[PBEsol+D3] ordered Cd0.5Zn0.5Te (P3m1, no. 156): calculated energy gap = 0.65 eV
[r2SCAN] BiRhSe (P2_13, no. 198): cell volume per atom = 21.3 A^3/atom
[LDA] CoNi3Si8 (Cmmm), +1.5% biaxial strain in the (010) plane: electronic density of states near the Fermi level (within about 0.4 eV) = 0.207 states/eV per atom
[r2SCAN+D3(BJ)] C16F8I2 (P2_1/c, no. 14), at 4 GPa: calculated energy gap = 2.10 eV